First-principles data

Calculations on MoRh<sub>5</sub>Zn<sub>4</sub> in P4/mmm, #123 with r2SCAN yield a heat of formation of -0.38 eV atom⁻¹.
With r2SCAN, we obtain for Na<sub>2</sub>ThPuF<sub>8</sub> in I-4m2, #119 a heat of formation of -3.77 eV atom⁻¹.